First-principles data

Within DFT-r2SCAN, substitutional gallium on the carbon site in 4H-SiC (4H polytype, hexagonal (h) C site, charge +1, 2 unpaired electrons) is found to have a Ga off-site displacement Δr of 0.07 Å.